- hafnium nitride (HfN) (P-62m): r2SCAN a 5.379 Å, cell length c 3.025 Å, theoretical density 12.65 g cm⁻³, average nearest-neighbor distance 2.194 Å, shortest bond length from Hf to its first coordination sphere 2.177 Å, first-shell Hf bond distance (max.) 2.227 Å [lab value: HfN (cubic, Fm-3m): density = 13.8 g/cm³ (298 K)]
- CsSnBr3 (P4/mbm), +1.5% biaxial strain in the (001) plane: HSE06 perpendicular strain ε$_⊥$ along the (001) normal -0.749 %
- selenium dioxide (SeO$_2$) (P4$_2$/mbc), at a pressure of 4.5 GPa: r2SCAN+D3(BJ) volumetric strain -10.22 %
- In1 N4 Sc2 Y1 (Cm): r2SCAN effective mass of electrons 0.42 m₀
- Se8 V1 Zr3 (R-3m): r2SCAN+rVV10 net magnetization 0.09 μ_B/atom
- C$_4$H$_{12}$Br$_4$FeP (F-43m): HISS calculated bandgap energy 3.70 eV
- zirconium trisulfide (ZrS$_3$) (Cmcm), +1.5% axial strain in the [001] direction: HSE06+D3 calculated bandgap energy 1.97 eV [lab value: unstrained ZrS3 (ZrSe3 type, P21/m): optical gap = 2.08 eV (single crystal, indirect exciton gap, E perpendicular to b, optical absorption)]
- ordered AlTe$_{0.5}$S$_{0.5}$ (P4/mmm): r2SCAN average volume per atom 21.5 Å^3/atom
- ordered Cu$_2$HgSn$_{0.5}$Ge$_{0.5}$Te$_4$ (Amm2): revM06 calculated lowest direct bandgap 1.711 eV
- Hf2 Se6 Ta1 (R-3), +1.6% biaxial strain parallel to (0001): vdW-DF density of states within about 0.2 eV of the Fermi energy 0.490 states/eV per atom
- LiAu2 (Fd-3m): SevenNet-0 (machine-learned potential) (remark: without LO-TO splitting) ω$_{max}$(Γ) 232 1/cm
- iron distannide (FeSn$_2$) (Fmmm): PBEsol a 5.248 Å, cell parameter along the b axis 9.102 Å, cell length c 9.112 Å, theoretical density 8.950 g cm⁻³, average nearest-neighbor distance 2.705 Å